Computed values

Na₂Ag₂Br₃I (C2, No. 5) | B1WC (remark: doubtful: it includes the strain energy of another functional's geometry) | energy of mixing from Ag4Br3I and Na4Br3I in the I-42m structure -2.287 meV/atom